NiSrBaSbO₆ (space group F-43m); optB88-vdW (remark: doubtful: the cell and its end members may not have kept one structure); Ba₂NiSbO₆–Sr₂NiSbO₆ mixing energy (Fm-3m endmembers as reference) 8.247 meV per atom